First-principles data

Task: estimate the r2SCAN result for an O atom (of a hydroxyl; neighbours Ga at 1.90 Å (which has 4 O), In at 2.32 Å (6 O); H at 0.982 Å; 0.98 Å from the defect) at interstitial H (charge -1; as a hydroxyl; nearest metals Ga at 2.4 Å, Zn at 2.6 Å, In at 2.8 Å, Ga at 3.1 Å and Zn at 3.3 Å) in non-crystalline InGaZnO₄ (remark: not checked against measurements; a learned potential made the glass; metals trap two of the electrons, and in HSE06 such forms are almost never as stable as charge +1; includes a lasting rearrangement of the glass; without the cell's charged background, about 0.2 eV higher per unit of positive charge; with the core hole its sign may differ).
Answer: initial-state chemical shift of the O 1s binding energy from its mean in the defect-free film 0.59 eV and O 1s binding energy shift in the initial-state approximation, relative to the same atom without the defect 0.35 eV